According to PBE0-D3(BJ)/SMD//B3LYP-D4 with 12 explicit outer waters, the aqueous half-reaction [TiO(OH)3]⁻ + 2 H2O + H⁺ + e⁻ ⇌ [Ti(OH)4(H2O)2]⁻ (remark: the method's mean absolute error on like measurements is 0.19 V) has a standard redox potential (vs. SHE) of -0.69 V.
At the LAK on r²SCAN geometries level, an O atom (bonded to 2 In and 1 Ga at 1.88 to 2.11 Å) in a-InGaZnO4 at a low density of 4.75 g/cm³ (quenched structure 7, no defects) (remark: such values missed their lab check; a learned potential made the glass) shows a ¹⁷O NMR quadrupolar coupling parameter C_Q of 4.91 MHz.
According to RPBE, Cu substituting for Al at the Σ3 (112)[1-10] symmetric tilt grain boundary in CsCl-type RhAl (one solute atom per 0.87 nm²) (remark: not checked against measurements) has a segregation energy at the most stable site, relative to a substitutional site in bulk RhAl (negative = favorable segregation) of -0.08 eV.
At the hybrid DFT (HSE06) level, a missing Zr atom in ordered Hf0.5Zr0.5O2 in Pc, No. 7 (polar orthorhombic phase, Hf and Zr in alternate (001) planes, charge -1, spin 1/2, about C1 symmetry, nucleus: Zr with 7 O at 2.09 to 2.32 Å, 2.98 Å from the atom with the most spin) (remark: the state is in doubt; the isotropic part is numerically unsure by about 3 MHz; the isotropic part lacks core polarization) shows a ⁹¹Zr hyperfine interaction tensor eigenvalue closest to zero of -14.5 MHz, an A(⁹¹Zr) principal value (middle in magnitude) of -14.9 MHz and an A(⁹¹Zr) principal value (largest in magnitude) of -27.1 MHz.
At the r²SCAN with half a core hole level, an O atom (neighbours Ga at 1.82 Å (which has 4 O), Zn at 1.92 Å (4 O), Zn at 1.93 Å (4 O)) in amorphous In-Ga-Zn oxide (In:Ga:Zn = 1:2:1) (defect-free, quenched sample 2, rearranged to a lower form, 1 eV broadening, energy scale calibrated to ZnO's measured peak) (remark: not checked against measurements; a learned potential made the glass) shows a cross section at the 1st of 4 maxima in the O K-edge NEXAFS spectrum of 1.15 Mb, an oxygen K-edge photoabsorption cross section at peak 2 of 4 of 1.11 Mb, an O K-edge XANES peak cross-section (peak 3 of 4) of 0.62 Mb and a σ_peak (O K-edge, peak 4 of 4) of 0.57 Mb.
At the transition-state theory on r²SCAN+rVV10 level, the reaction C3H9Si* + H2O → C3H10Si + OH* at a full inhibitor layer of (dimethylamino)trimethylsilane (bound by SiMe3(NMe2) → SiC3H9* + C2H6N*; 1.3 per nm²) on bare C54-TiSi2(001) (1.57 nm² cell, gas at 10 Pa) (remark: this method missed its lab check on layers' densities and losses; the slab has a lower form; with estimated vibrations) shows an Arrhenius activation energy at 250 °C, relative to the adsorbed state of 0.45 eV, a lg(A/s⁻¹) for the forward reaction of the adsorbed reactant, T = 250 °C of 12.3, a log10 k_fwd (k_fwd in s⁻¹, adsorbed reactant) at 250 °C of 7.9, a lg(k_rev/s⁻¹), T = 250 °C of 2.7 and a log10 of the reactive sticking probability at 250 °C of -2.0.
At the r²SCAN+rVV10 level, ZnEt2 adsorbed on bare NiSi(010), in the setting Pnma, whose b is the shortest axis (coverage 0.44 × 10¹⁴ cm⁻², molecular state) (remark: the thin slab distorts; the surface is metastable, as it has a lower form; at best metastable, as a reacted form is lower in r2SCAN+rVV10) shows a Bader net charge on the adsorbed molecule or its fragments of 0.00 e and an adsorption-induced work function change of -0.26 eV.
According to DFT (LDA), antiparallel bilayer HfS2 with AbC AcB stacking (in-plane lattice strained -4% along both axes, site letters run upward, cations lowercase and anions uppercase) (remark: not checked against measurements) has a calculated band gap Eg of 0.2 eV.